Calculated properties

N on O's site in amorphous Ga-Zn oxide (Ga:Zn = 1:5), charge +1, as N bonded to an O, with O bonded to Zn at 1.95 Å, Zn at 1.97 Å, and N bonded to Zn at 1.91 Å, Zn at 1.95 Å, Zn at 1.96 Å / r2SCAN meta-GGA (remark: a learned potential made the glass) / O-N bond length 1.522 Å / highest harmonic wavenumber of the defect's atoms, with the host held 778 cm-1 / Bader charge of that O -0.90 e / Bader charge of that N -0.85 e
N on O's site in amorphous In-Zn oxide (In:Zn = 1:2), charge +1, as N bonded to an O, with O bonded to Zn at 1.96 Å, Zn at 2.05 Å, and N bonded to Zn at 1.92 Å, In at 2.09 Å, In at 2.19 Å / r2SCAN meta-GGA (remark: a learned potential made the glass) / O-N bond length 1.499 Å / highest harmonic wavenumber of the defect's atoms, with the host held 817 cm-1 / Bader charge of that O -0.85 e / Bader charge of that N -0.87 e